Simulation summary

With rev-vdW-DF2, we obtain for CH3CH(CH3)NH adsorbed on Al/Cu-terminated η2-CuAl (001) (b < c < a axis convention) a d_min(N–Al), adsorbate N to surface Al of 2.05 angstrom, a d_C–C of the adsorbed species of 1.53 angstrom and a d_C–N of the adsorbed species of 1.49 angstrom. Calculations on CH3CH(CH3)N adsorbed on the (100) facet of NiAl with Al as the terminating layer with rev-vdW-DF2 yield a d_min(N–Al), adsorbate N to surface Al of 1.86 angstrom, a d_C–C of the adsorbed species of 1.53 angstrom and a d_C–N of the adsorbed species of 1.45 angstrom.